DFT results

At the Boltzmann equation in r²SCAN+U level, Ni₃₄Zr₃O₄₀ (space group I4/mmm) shows an average phonon linewidth-to-frequency ratio at 300 K from the Boltzmann transport equation with r2SCAN+U of 2.07 %. According to Boltzmann equation in r²SCAN+U, K₂Cu(CO₃)₂ (space group Fdd2) has an average phonon linewidth-to-frequency ratio at 300 K from the Boltzmann transport equation with r2SCAN+U of 12.2 %. According to Boltzmann equation in r²SCAN+U, Bi2MgMnO6 (space group P21/c) (temperature: 300, grain: 50) has an average phonon linewidth-to-frequency ratio at 300 K from the Boltzmann transport equation with r2SCAN+U of 4.59 % and a relative contribution of phonon coherences to the lattice thermal conductivity at 300 K (BTE, r2SCAN+U) of 41.11 %. According to Boltzmann equation in r²SCAN+U, layered LiCrO₂ (temperature: 300) has an average phonon linewidth-to-frequency ratio at 300 K from the Boltzmann transport equation with r2SCAN+U of 2.35 % and a relative contribution of phonon coherences to the lattice thermal conductivity at 300 K (BTE, r2SCAN+U) of 1.56 %. According to Boltzmann equation in r²SCAN+U, Pb₂Cu(PO₄)₂ (space group P1̄) (temperature: 300) has an average phonon linewidth-to-frequency ratio at 300 K from the Boltzmann transport equation with r2SCAN+U of 5.32 % and a relative contribution of phonon coherences to the lattice thermal conductivity at 300 K (BTE, r2SCAN+U) of 23.29 %. At the Boltzmann equation in r²SCAN+U level, Cu₃MgFe₂O₈ (space group C2/m) (temperature: 300, grain: 20) shows an average phonon linewidth-to-frequency ratio at 300 K from the Boltzmann transport equation with r2SCAN+U of 1.12 % and a relative contribution of phonon coherences to the lattice thermal conductivity at 300 K (BTE, r2SCAN+U) of 2.30 %. At the Boltzmann equation in r²SCAN+U level, K₂MnV₂O₇ (space group P4̄2₁m) shows an average phonon linewidth-to-frequency ratio at 300 K from the Boltzmann transport equation with r2SCAN+U of 9.68 %. According to Boltzmann equation in r²SCAN+U, MgFeGe₂O₆ (space group C2/c) (temperature: 300) has an average phonon linewidth-to-frequency ratio at 300 K from the Boltzmann transport equation with r2SCAN+U of 1.32 % and a relative contribution of phonon coherences to the lattice thermal conductivity at 300 K (BTE, r2SCAN+U) of 4.50 %. According to Boltzmann equation in r²SCAN+U, CaMg30FeO32 (space group P4/mmm) has an average phonon linewidth-to-frequency ratio at 300 K from the Boltzmann transport equation with r2SCAN+U of 0.89 %. According to Boltzmann equation in r²SCAN+U, LaCu3Cr4O12 (space group Im-3) has an average phonon linewidth-to-frequency ratio at 300 K from the Boltzmann transport equation with r2SCAN+U of 0.54 %. According to Boltzmann equation in r²SCAN+U, NiSO₄ (space group Cmcm) (temperature: 300) has an average phonon linewidth-to-frequency ratio at 300 K from the Boltzmann transport equation with r2SCAN+U of 1.22 % and a relative contribution of phonon coherences to the lattice thermal conductivity at 300 K (BTE, r2SCAN+U) of 2.08 %. At the Boltzmann equation in r²SCAN+U level, MnAl2O4 spinel (space group Fd-3m) (temperature: 300) shows an average phonon linewidth-to-frequency ratio at 300 K from the Boltzmann transport equation with r2SCAN+U of 1.10 % and a relative contribution of phonon coherences to the lattice thermal conductivity at 300 K (BTE, r2SCAN+U) of 4.00 %. At the Boltzmann equation in r²SCAN+U level, 6H perovskite Ba₃Fe₂TeO₉ (temperature: 300) shows an average phonon linewidth-to-frequency ratio at 300 K from the Boltzmann transport equation with r2SCAN+U of 2.19 % and a relative contribution of phonon coherences to the lattice thermal conductivity at 300 K (BTE, r2SCAN+U) of 8.75 %. At the Boltzmann equation in r²SCAN+U level, CaCuV₂O₇ (space group P2₁/c) (temperature: 300) shows an average phonon linewidth-to-frequency ratio at 300 K from the Boltzmann transport equation with r2SCAN+U of 3.45 % and a relative contribution of phonon coherences to the lattice thermal conductivity at 300 K (BTE, r2SCAN+U) of 30.16 %. According to Boltzmann equation in r²SCAN+U, Y2MnFeO6 (space group P21/c) (temperature: 300, grain: 50) has an average phonon linewidth-to-frequency ratio at 300 K from the Boltzmann transport equation with r2SCAN+U of 2.21 % and a relative contribution of phonon coherences to the lattice thermal conductivity at 300 K (BTE, r2SCAN+U) of 9.98 %. According to Boltzmann equation in r²SCAN+U, LaMoO₃ (space group Pnma) (temperature: 300) has an average phonon linewidth-to-frequency ratio at 300 K from the Boltzmann transport equation with r2SCAN+U of 2.20 % and a relative contribution of phonon coherences to the lattice thermal conductivity at 300 K (BTE, r2SCAN+U) of 7.00 %. At the Boltzmann equation in r²SCAN+U level, TiVO3 (space group R-3) (temperature: 300) shows an average phonon linewidth-to-frequency ratio at 300 K from the Boltzmann transport equation with r2SCAN+U of 1.33 % and a relative contribution of phonon coherences to the lattice thermal conductivity at 300 K (BTE, r2SCAN+U) of 2.20 %. According to Boltzmann equation in r²SCAN+U, brunogeierite (Fe₂GeO₄) (temperature: 300, grain: 50) has an average phonon linewidth-to-frequency ratio at 300 K from the Boltzmann transport equation with r2SCAN+U of 1.66 % and a relative contribution of phonon coherences to the lattice thermal conductivity at 300 K (BTE, r2SCAN+U) of 4.21 %. At the Boltzmann equation in r²SCAN+U level, Li₄AlCr₃O₈ (space group P2/m) shows an average phonon linewidth-to-frequency ratio at 300 K from the Boltzmann transport equation with r2SCAN+U of 1.90 %. At the Boltzmann equation in r²SCAN+U level, Ca₂TaMoO₆ (space group P2₁/c) (temperature: 300, grain: 20) shows an average phonon linewidth-to-frequency ratio at 300 K from the Boltzmann transport equation with r2SCAN+U of 1.87 % and a relative contribution of phonon coherences to the lattice thermal conductivity at 300 K (BTE, r2SCAN+U) of 8.47 %. At the Boltzmann equation in r²SCAN+U level, MnVO₄ (space group Cmcm) (temperature: 300) shows an average phonon linewidth-to-frequency ratio at 300 K from the Boltzmann transport equation with r2SCAN+U of 2.70 % and a relative contribution of phonon coherences to the lattice thermal conductivity at 300 K (BTE, r2SCAN+U) of 6.35 %. According to Boltzmann equation in r²SCAN+U, Cu2NiTeO6 (space group Ibca) (temperature: 300) has an average phonon linewidth-to-frequency ratio at 300 K from the Boltzmann transport equation with r2SCAN+U of 6.76 % and a relative contribution of phonon coherences to the lattice thermal conductivity at 300 K (BTE, r2SCAN+U) of 43.43 %. According to Boltzmann equation in r²SCAN+U, LiV₄O₁₀ (space group Pm) (temperature: 300, grain: 50) has an average phonon linewidth-to-frequency ratio at 300 K from the Boltzmann transport equation with r2SCAN+U of 18.79 %. At the Boltzmann equation in r²SCAN+U level, HfVO4 (space group P2/c) (temperature: 300) shows an average phonon linewidth-to-frequency ratio at 300 K from the Boltzmann transport equation with r2SCAN+U of 1.89 % and a relative contribution of phonon coherences to the lattice thermal conductivity at 300 K (BTE, r2SCAN+U) of 5.06 %.